Simulation summary

| Compound | Symmetry | System | Theory | Volume [Å³ per atom] |
|---|---|---|---|---|
| Nb3U | P4/nmm | - | DFT (r2SCAN) | 18.6 |
| Al4Mn3WSi4 | P4/mmm | - | DFT (r2SCAN) | 12.9 |
| Tc7WTa2Zr6C8 | Pmm2 | - | DFT (r2SCAN) | 13.2 |
| Ni2Zr(CN2)N2 | R-3m | - | r²SCAN+rVV10 | 11.8 |
| VGa2CoTe6 | P2/m | - | r²SCAN+rVV10 | 26.3 |
| FeHfAs2 | Pnma | no spin | r²SCAN+rVV10 | 16.3 |
| WVMn2O6 | P1 | - | r²SCAN+U | 11.0 |
| InPdCoSc | P4/nmm | - | r²SCAN+rVV10 | 16.2 |
| Pd16Ni2B3 | C2/m | - | DFT (r2SCAN) | 13.7 |
| NiFeCr3SiC | F-43m | - | DFT (r2SCAN) | 10.9 |
| ZrAsF | P-3m1 | - | r²SCAN+rVV10 | 16.9 |
| SnSc2O5 | P63/mmc | - | r²SCAN+rVV10 | 14.0 |